Calculated properties

[PW6B95-D3(BJ)//ωB97X-D3(BJ)] the gas-phase protolysis InHCl2 + H2 → InH2Cl + HCl (remark: the same calculation in ωB97M-V missed its lab check on activation energies): activation enthalpy at 298 K (from separated reactants, singlet path) = 124.9 kJ/mol
[ωB97M-V//ωB97X-D3(BJ)] the gas-phase insertion Si(CH3)4 + SiF2 → CH3Si(CH3)2SiF2CH3 (remark: this method missed its lab check on activation energies): activation enthalpy at 298 K (from separated reactants, singlet path) = 141.5 kJ/mol
[r2SCAN-D4//ωB97X-D3(BJ)] exchange reaction InH(CH3)2(g) + SiH4(g) → InH2(CH3)(g) + SiH3CH3(g) (remark: not checked against measurements): activation enthalpy at 298 K (from separated reactants, singlet path) = 110.4 kJ/mol
[r2SCAN-D4//ωB97X-D3(BJ)] homogeneous gas-phase protolytic reaction between WBr2F3 and HF producing WBrF4 and HBr (remark: the same calculation in ωB97M-V missed its lab check on activation energies; the saddle lies below the separated products; strong spin-orbit coupling is left out): activation enthalpy at 298 K (from separated reactants, doublet path) = -32.6 kJ/mol
[r2SCAN-D4//ωB97X-D3(BJ)] protonolysis channel of the gas-phase RhF6 + (CH3)3CNH2 reaction leading to Rh((CH3)3CNH)F5 + HF (remark: the same calculation in ωB97M-V missed its lab check on activation energies): activation enthalpy at 298 K (from separated reactants, quartet path) = -18.8 kJ/mol
[PBE0-D3(BJ)//ωB97X-D3(BJ)] gas-phase protolysis MoO2(acac)2 + N2H4 → MoO2(NH2NH)(acac) + Hacac, Hacac: acetylacetone (enol), acac: acetylacetonate (remark: the same calculation in ωB97M-V missed its lab check on activation energies; the saddle lies below the separated products): activation enthalpy at 298 K (from separated reactants, singlet path) = 5.3 kJ/mol
[r2SCAN-D4//ωB97X-D3(BJ)] vapor-phase oxidative addition (OA) step RuCl2(CO)2 + CH3OH → RuH(CH3O)Cl2(CO)2 (remark: the same calculation in ωB97M-V missed its lab check on activation energies): activation enthalpy at 298 K (from separated reactants, singlet path) = 103.1 kJ/mol
[PW6B95-D3(BJ)//ωB97X-D3(BJ) (ωB97X-V for some structures)] gas-phase oxidative addition Ru(PhEt) + H2S → RuH(PhEt)(SH), PhEt: ethylbenzene (remark: the same calculation in ωB97M-V missed its lab check on activation energies; spin-contaminated): activation enthalpy at 298 K (from separated reactants, singlet path) = -53.1 kJ/mol
[PBE0-D3(BJ)//ωB97X-D3(BJ)] exchange reaction SiBr4(g) + SiH2Cl2(g) → SiHBr3(g) + SiHBrCl2(g) (remark: not checked against measurements): activation enthalpy at 298 K (from separated reactants, singlet path) = 158.3 kJ/mol
[r2SCAN-D4//ωB97X-D3(BJ)] gas-phase protolysis Pt(CH3)(cod)Cl + HCl → Pt(cod)Cl2 + CH4, cod: 1,5-cyclooctadiene (remark: the same calculation in ωB97M-V missed its lab check on activation energies): activation enthalpy at 298 K (from separated reactants, singlet path) = 63.5 kJ/mol
[CCSD(T)//ωB97X-D3(BJ)] homogeneous gas-phase protolytic reaction between SiClF(CH3)2 and HF producing SiClF2CH3 and CH4 (remark: the same calculation in ωB97M-V missed its lab check on activation energies): activation enthalpy at 298 K (from separated reactants, singlet path) = 153.2 kJ/mol
[PW6B95-D3(BJ)//ωB97X-D3(BJ)] homogeneous gas-phase protolytic reaction between SnClF3 and HF producing SnF4 and HCl (remark: the same calculation in ωB97M-V missed its lab check on activation energies): activation enthalpy at 298 K (from separated reactants, singlet path) = 50.2 kJ/mol
[PW6B95-D3(BJ)//ωB97X-D3(BJ)] gas-phase reaction Hf(CH3O)(MeCp)2(CH3) + Si(NH2)4 → Hf(CH3O)(MeCp)(CH3)(NH2) + Si(NH2)3(cyclo[C(CH3)CHCHCHCH]), second reactant: a molecular model of an amino group; surface modeled: silicon nitride (remark: not checked against measurements; the saddle lies below the separated products; another of the model's groups binds in the highest saddle, which may lie too low): activation enthalpy at 298 K (from separated reactants, singlet path) = 114.0 kJ/mol
[PBE0-D3(BJ)//ωB97X-D3(BJ)] SnCl3 + GeH3Cl abstraction channel of the gas-phase SnCl4 + GeH3 reaction (remark: the same calculation in ωB97M-V missed its lab check on activation energies): activation enthalpy at 298 K (from separated reactants, doublet path) = -6.9 kJ/mol
[r2SCAN-D4//ωB97X-D3(BJ)] gas-phase conversion of MoO2Br2 to MoO2(SiCl3)Br via silylation by Si2Cl6 with release of SiBrCl3 (remark: not checked against measurements): activation enthalpy at 298 K (from separated reactants, singlet path) = 228.6 kJ/mol
[ωB97M-V//ωB97X-D3(BJ)] homogeneous gas-phase protolytic reaction between Ni(CH2CHCH2)2 and CH3CH2OH producing Ni(CH2CHCH2)(CH3CH2O) and CH3CHCH2 (remark: this method missed its lab check on activation energies; the saddle lies below the separated products): activation enthalpy at 298 K (from separated reactants, singlet path) = 46.4 kJ/mol
[PW6B95-D3(BJ)//ωB97X-D3(BJ)] gas-phase protolysis Ni(CH2CHCH2)Cp + CH3SH → Ni(CH2CHCH2)(CH3S) + CpH (remark: the same calculation in ωB97M-V missed its lab check on activation energies; the saddle lies below the separated products; part of the path wasn't followed, so the barrier may be higher): activation enthalpy at 298 K (from separated reactants, singlet path) = 58.9 kJ/mol
[ωB97M-V//ωB97X-D3(BJ)] MoO2Br2 + H2S → MoO(OH)(SH)Br2 (addition, gas phase) (remark: not checked against measurements): activation enthalpy at 298 K (from separated reactants, singlet path) = 93.4 kJ/mol
[PBE0-D3(BJ)//ωB97X-D3(BJ)] homogeneous gas-phase protolytic reaction between TiBr4 and PH3 producing Ti(PH2)Br3 and HBr (remark: the same calculation in ωB97M-V missed its lab check on activation energies): activation enthalpy at 298 K (from separated reactants, singlet path) = 127.9 kJ/mol
[r2SCAN-D4//ωB97X-D3(BJ)] the gas-phase ligand exchange ReF6 + Zn(C2H5)2 → Re(C2H5)F5 + Zn(C2H5)F (remark: not checked against measurements; strong spin-orbit coupling is left out): activation enthalpy at 298 K (from separated reactants, doublet path) = 23.7 kJ/mol
[PW6B95-D3(BJ)//ωB97X-D3(BJ)] protonolysis channel of the gas-phase RuF5 + (CH3)2NNH2 reaction leading to Ru(CH3N(CH3)NH)F4 + HF (remark: the same calculation in ωB97M-V missed its lab check on activation energies): activation enthalpy at 298 K (from separated reactants, quartet path) = -150.0 kJ/mol
[PW6B95-D3(BJ)//ωB97X-D3(BJ)] protonolysis channel of the gas-phase MoF5 + (CH3)2NNH2 reaction leading to Mo(CH3N(CH3)NH)F4 + HF (remark: the same calculation in ωB97M-V missed its lab check on activation energies; the saddle lies below the separated products): activation enthalpy at 298 K (from separated reactants, doublet path) = -71.4 kJ/mol
[r2SCAN-D4//ωB97X-D3(BJ)] the gas-phase protolysis TiF4 + HBr → TiBrF3 + HF (remark: the same calculation in ωB97M-V missed its lab check on activation energies): activation enthalpy at 298 K (from separated reactants, singlet path) = 35.4 kJ/mol
[PBE0-D3(BJ)//ωB97X-D3(BJ) (ωB97X-V for some structures)] gas-phase conversion of MoI4 to Mo(SiHCl2)I3 via silylation by SiH2Cl2 with release of HI (remark: not checked against measurements): activation enthalpy at 298 K (from separated reactants, triplet path) = 91.3 kJ/mol
[ωB97M-V//ωB97X-D3(BJ)] the gas-phase protolysis Ti(CH3O)3F + CH3OH → Ti(CH3O)4 + HF (remark: this method missed its lab check on activation energies; the saddle lies below the separated products): activation enthalpy at 298 K (from separated reactants, singlet path) = 17.8 kJ/mol
[r2SCAN-D4//ωB97X-D3(BJ)] exchange reaction SiBr4(g) + In(CH3)3(g) → SiBr3CH3(g) + In(CH3)2Br(g) (remark: not checked against measurements): activation enthalpy at 298 K (from separated reactants, singlet path) = 89.1 kJ/mol
[PW6B95-D3(BJ)//ωB97X-D3(BJ)] homogeneous gas-phase protolytic reaction between RuOF4 and H2O2 producing RuO(OOH)F3 and HF (remark: the same calculation in ωB97M-V missed its lab check on activation energies): activation enthalpy at 298 K (from separated reactants, singlet path) = 1.6 kJ/mol
[PBE0-D3(BJ)//ωB97X-D3(BJ)] homogeneous gas-phase protolytic reaction between MoO2Cl2 and PH3 producing MoO2(PH2)Cl and HCl (remark: the same calculation in ωB97M-V missed its lab check on activation energies): activation enthalpy at 298 K (from separated reactants, singlet path) = 101.2 kJ/mol
[PBE0-D3(BJ)//ωB97X-D3(BJ)] the gas-phase protolysis AlH(CH3)2 + CH3CH(CH3)OH → AlH(CH3CH(CH3)O)(CH3) + CH4 (remark: the same calculation in ωB97M-V missed its lab check on activation energies): activation enthalpy at 298 K (from separated reactants, singlet path) = -33.0 kJ/mol
[PBE0-D3(BJ)//ωB97X-D3(BJ)] the gas-phase oxidative addition Ir(Me-amd)(CO)2 + SiH2Cl2 → Ir(Me-amd)(SiH2Cl)Cl(CO)2, Me-amd: N,N'-dimethylacetamidinate (remark: the same calculation in ωB97M-V missed its lab check on activation energies): activation enthalpy at 298 K (from separated reactants, singlet path) = 59.3 kJ/mol
[PBE0-D3(BJ)//ωB97X-D3(BJ)] gas-phase protolysis Pt(MeCp)(CH3)2F + HF → Pt(MeCp)(CH3)F2 + CH4 (remark: the same calculation in ωB97M-V missed its lab check on activation energies; part of the path wasn't followed, so the barrier may be higher): activation enthalpy at 298 K (from separated reactants, singlet path) = 141.9 kJ/mol
[PW6B95-D3(BJ)//ωB97X-D3(BJ)] gas-phase protolysis Mo(CH2CHCH2)Cp(CO)2 + H2O2 → Mo(OOH)Cp(CO)2 + CH3CHCH2 (remark: the same calculation in ωB97M-V missed its lab check on activation energies; part of the path wasn't followed, so the barrier may be higher): activation enthalpy at 298 K (from separated reactants, singlet path) = 91.6 kJ/mol